## Sn6S2PoTe3 (C2/m), +2.25% [010] uniaxial strain
DFT (PBEsol) results
remark: doubtful
refractive index at 589 nm: 3.571

## MgPdAu6 (I4/mmm), -2.4% biaxial strain in the (001) plane
DFT (r2SCAN) results
remark: doubtful: two programs disagree under PBEsol
refractive index at 589 nm: 1.623
refractive index at 193 nm: 1.429

## MnGaNO (Pca21)
DFT (r2SCAN) results
remark: not the ground state; doubtful
refractive index at 589 nm: 2.261

## intermetallic MgMn2Rh3 (P4/mmm)
DFT (r2SCAN) results
remark: doubtful: two programs disagree under PBEsol
refractive index at 589 nm: 2.334

## YAsTe (Pnma), sheared by +4.5% between the [001] and [100] axes
DFT (PBEsol) results
remark: doubtful
refractive index at 589 nm: 2.966
extinction coefficient at 589 nm: 1.756

## intermetallic MgTaIr2 (P4/mmm)
DFT (PBEsol) results
remark: doubtful
refractive index at 589 nm: 4.351
extinction coefficient at 589 nm: 2.613
extinction coefficient at 193 nm: 2.592

## intermetallic Au6Al (R-3)
DFT (r2SCAN) results
remark: doubtful
refractive index at 589 nm: 1.239

## Zr5VC6 (C2/m)
DFT (r2SCAN) results
remark: doubtful: two programs disagree under PBEsol
refractive index at 589 nm: 3.732
extinction coefficient at 589 nm: 2.229
extinction coefficient at 193 nm: 2.050

## TaCoNi2 (Amm2)
DFT (PBEsol) results
remark: doubtful: two programs disagree under PBEsol
refractive index at 589 nm: 4.697
extinction coefficient at 193 nm: 2.519

## hafnium(IV) sulfide (P-6m2)
TASK results
remark: doubtful
refractive index at 589 nm: 2.802
extinction coefficient at 589 nm: 0.387
experimental value: HfS2 (P-3m1): refractive index 2.49

## PbGe2Si5 (Pmm2), pressurized to 8 GPa
DFT (r2SCAN) results
remark: doubtful
refractive index at 589 nm: 4.467
extinction coefficient at 589 nm: 0.327

## InB3NP3 (Pm), pressurized to 12 GPa
DFT (PBEsol) results
remark: doubtful
refractive index at 589 nm: 3.171
extinction coefficient at 589 nm: 2.691

## FeV2Si2 (P4/mbm)
DFT (r2SCAN) results
refractive index at 589 nm: 2.979
refractive index at 193 nm: 2.167
extinction coefficient at 193 nm: 1.949

## TaCrIr6 (P4/mmm)
revTPSS results
remark: doubtful
refractive index at 589 nm: 4.602

## intermetallic NbPt (Pm-3m)
DFT (r2SCAN) results
remark: doubtful: two programs disagree under PBEsol
refractive index at 589 nm: 1.161
extinction coefficient at 193 nm: 2.559

## intermetallic MoIr (Pnma)
DFT (r2SCAN) results
remark: doubtful: two programs disagree under PBEsol
refractive index at 589 nm: 4.633
extinction coefficient at 589 nm: 3.580
extinction coefficient at 193 nm: 2.880

## SnSe2 (Pbcn)
DFT (r2SCAN) results
remark: doubtful
refractive index at 589 nm: 3.598
extinction coefficient at 589 nm: 1.322
experimental value: SnSe2 (P-3m1): refractive index 3.26 (in the basal plane)

## TiIr (Pm-3m)
DFT (r2SCAN) results
remark: doubtful: two programs disagree under PBEsol
refractive index at 589 nm: 3.687
extinction coefficient at 193 nm: 2.524

## intermetallic TiNbAl6 (Cmme), pressurized to 8 GPa
rev-vdW-DF2 results
remark: doubtful
refractive index at 589 nm: 4.436

## intermetallic AuCu3 (P4/nmm)
DFT (r2SCAN) results
remark: doubtful: two programs disagree under PBEsol
refractive index at 589 nm: 1.189
refractive index at 193 nm: 1.240

## Ag2HgSnS3Se (Pm)
DFT (PBEsol) results
remark: doubtful
refractive index at 589 nm: 2.621

## ScSnIO6 (P312)
DFT (r2SCAN) results
remark: doubtful: two programs disagree under PBEsol
refractive index at 589 nm: 2.934
extinction coefficient at 589 nm: 0.226
refractive index at 193 nm: 2.391
extinction coefficient at 193 nm: 1.475

## ScHfIn4 (F-43m)
DFT (r2SCAN) results
remark: doubtful: two programs disagree under PBEsol
refractive index at 589 nm: 4.028

## gold silver phosphide Au5AgP (P4/mmm)
DFT (PBEsol) results
refractive index at 589 nm: 1.873
extinction coefficient at 193 nm: 1.671